Computed values

HISS gives a Ge dangling bond (backed by three Si) with added OH near the interface of SiO2 on relaxed Si0.75Ge0.25(001) (0.6 Å into the Si0.75Ge0.25 from interface 2) (remark: one site in one model; the site was built around H, so may be tight; a lower structure may be missing; not checked against measurements) an E_pass with O₂ and H₂ molecules, EF at midgap of Si₀.₇₅Ge₀.₂₅, negative means exothermic of -3.48 eV and a defect passivation reaction energy from H₂O evolving 1/2 H₂, exothermic negative, EF at midgap of Si₀.₇₅Ge₀.₂₅ of -0.72 eV.